{"compound": "tetragonal HfO2", "method": "DFT-PBE", "one-third of the trace of the high-frequency dielectric tensor": 4.936, "directionally averaged long-wavelength refractive index": 2.222, "extraordinary minus ordinary refractive index": -0.095, "observed": "HfO2 (phase not stated): electronic permittivity 4 (refractive index squared), refractive index 1.95 (infrared)"}
{"compound": "Bi3AsSe3Te3", "space_group": "No. 160", "method": "PBE+D3(BJ)", "density [g/cm3]": 7.547, "mean distance to the closest neighbouring atom [Å]": 2.935, "lattice constant a [Å]": 4.178, "c [Å]": 57.70, "average of the 6 shortest interatomic distances from the As site [Å]": 2.932}
{"compound": "InGaAlP3", "space_group": "No. 8", "system": "+1% uniaxial strain along [010]", "method": "PBE+D3(BJ)", "hole effective mass mh* harmonically averaged over directions [m0]": 0.245}
{"compound": "Mg2ZnO3", "space_group": "No. 164", "system": "+2.4% biaxial strain in the (0001) plane", "method": "rigid-ion Morse (force field)", "volume [Å³/atom]": 10}
{"compound": "gamma-KNO3", "method": "DFT-PBE", "ε(0)": 5, "observed": "KNO3 (Pnma): static permittivity 5 (293 K)"}
{"compound": "Mg2ZrTiO6", "space_group": "P4/mmm", "method": "PW91", "conduction-band effective mass [m0]": 0.28}
{"compound": "V2AlC", "space_group": "No. 194", "system": "on the lattice of Ti2AlC", "method": "DFT-PBEsol", "calculated bandgap [eV]": 0.0, "observed": "unstrained V2AlC (MAX phase, P63/mmc): band gap 0 eV (a metal, no gap)"}
{"compound": "MgO", "space_group": "P63/mmc", "method": "PBE0@PBE", "calculated smallest valence-to-conduction band gap at the same k-point [eV]": 5.101, "observed": "MgO (magnesia, Fm-3m): band gap 7.8 eV"}
{"compound": "Sb2AlFeO6", "space_group": "No. 25", "system": "on the lattice of Sb2RuFeO6", "method": "LAK", "magnetic moment [Bohr magnetons per atom]": 0.5}
{"compound": "Ti2Pt3Se10", "space_group": "No. 164", "method": "PBE+D3(BJ)", "lattice constant a [Å]": 3.675, "c [Å]": 26.38, "density [g/cm3]": 7.917, "mean distance to the closest neighbouring atom [Å]": 2.535}
{"compound": "CuPt-ordered Ga2PAs", "space_group": "R3m", "method": "GFN1-xTB (tight binding)", "wavenumber of the lowest-lying optical phonon at the Brillouin zone centre (negative if imaginary) [cm-1]": 58.86}
{"compound": "Ba3CrMn2O9", "space_group": "No. 160", "method": "PBE+U", "ΔHf [eV/atom]": -2.5}
{"compound": "h-BN", "system": "+3.6% uniaxial strain along [1-100]", "method": "DFT (LDA)", "E_strain [meV atom⁻¹]": 29.01, "uniaxial tensile stress (negative in compression) [GPa]": 29.46}
{"compound": "Ba3Ti2SnO9", "space_group": "No. 65", "method": "DFT-r2SCAN", "ΔHf [eV/atom]": -3.1}
{"compound": "ScInAl2N4", "space_group": "No. 123", "method": "PET-OMat-S (machine-learned potential)", "wavenumber of the lowest-lying optical phonon at the Brillouin zone centre (negative if imaginary) [cm-1]": -132.4}
{"compound": "Ga2AlInSb4", "space_group": "No. 25", "system": "+1.5% uniaxial strain along [010]", "method": "PET-OMat-S (machine-learned potential)", "E_strain [meV atom⁻¹]": 1.369, "uniaxial tensile stress (negative in compression) [GPa]": 0.933}